First-principles data

- CMoTi (P3m1), +1% uniaxial deformation along [0001]: MACE-MPA-0 (machine-learned potential) E(ε) − E(0) 1.423 meV atom⁻¹, uniaxial normal stress (compression negative) 3.714 GPa
- zinc-blende mercury(II) telluride, -0.8% uniaxial deformation along [110]: DFT-LDA E(ε) − E(0) 0.261 meV atom⁻¹, uniaxial normal stress (compression negative) -0.310 GPa
- hexagonal gadolinium sesquioxide (P-3m1), ε = -3% along [11-20], all other strain components zero: MACE-MPA-0+D3(BJ) (machine-learned potential) E(ε) − E(0) 10.77 meV atom⁻¹, uniaxial normal stress (compression negative) -8.450 GPa
- SnSi4Ge5 (I-4m2), -1% uniaxial strain along [001]: DFT (PBEsol) E(ε) − E(0) 0.728 meV atom⁻¹, uniaxial normal stress (compression negative) -0.957 GPa
- Ta2NbCN2 (Imm2), +2% biaxial strain in the (001) plane: PET-OMat-S (machine-learned potential) E(ε) − E(0) 15.30 meV atom⁻¹, mean in-plane stress (negative in compression) 9.853 GPa
- tungsten(IV) telluride (WTe2), 2D form, +1.6% in-plane biaxial strain: Stillinger-Weber (force field) E(ε) − E(0) 5.913 meV atom⁻¹, mean in-plane 2D stress (positive = tensile) 1.556 N/m
- PdCu7In4 (P-3m1), +1% uniaxial strain along [11-20], other dimensions held: PET-OMAD-S (machine-learned potential) E(ε) − E(0) 0.699 meV atom⁻¹, uniaxial normal stress (compression negative) 1.492 GPa
- FePb2TaO6 (Fm-3m), -3% uniaxial strain along [001]: PET-OMat-S (machine-learned potential) (remark: not the ground state) E(ε) − E(0) 6.918 meV atom⁻¹, uniaxial normal stress (compression negative) -6.408 GPa
- AsBiCd5P2Zn (Amm2), -1.5% (001) biaxial strain: MACE-MPA-0 (machine-learned potential) E(ε) − E(0) 1.994 meV atom⁻¹, mean in-plane stress (negative in compression) -0.778 GPa
- β-quartz silicon(IV) oxide, (10-10) plane strained biaxially by +3%, remaining dimensions unchanged: non-SCC DFTB (tight binding) E(ε) − E(0) 23.95 meV atom⁻¹, mean in-plane stress (negative in compression) 9.327 GPa
- TaNb2N3 (P-6m2), -3% biaxial strain in the (0001) plane: PET-OMat-S (machine-learned potential) E(ε) − E(0) 49.01 meV atom⁻¹, mean in-plane stress (negative in compression) -24.69 GPa
- PbSb2O6-type calcium metaantimonate, +1.6% (10-10) biaxial strain: CHGNet 0.3.0 (machine-learned potential) E(ε) − E(0) 2.800 meV atom⁻¹, mean in-plane stress (negative in compression) 1.997 GPa
- GeSi (Cm), +0.8% (010) biaxial strain: DFT (r2SCAN) E(ε) − E(0) 1.674 meV atom⁻¹, mean in-plane stress (negative in compression) 1.575 GPa
- Pb3Se4Sn (Cmmm), +1.5% (001) biaxial strain: GFN1-xTB (tight binding) E(ε) − E(0) 5.862 meV atom⁻¹, mean in-plane stress (negative in compression) 2.457 GPa
- CHfN2Zr2 (C2/m), (001) plane strained biaxially by +1%, remaining dimensions unchanged: PET-OMat-S (machine-learned potential) E(ε) − E(0) 4.143 meV atom⁻¹, mean in-plane stress (negative in compression) 5.327 GPa
- GaIn3N6Sc2 (P4mm), +1.2% uniaxial deformation along [001]: DFT (PBE) E(ε) − E(0) 0.923 meV atom⁻¹, uniaxial normal stress (compression negative) 2.071 GPa